Simulation summary

crystal & system & method & Si-F-Zn angle [degrees] \\
\hline
Si-I & Zn$_\text{Si}$-F$_\text{i}$, charge 0, Cs symmetry, atom: the defect's F, with 1 Si and 1 Zn as neighbours & r2SCAN & 152 \\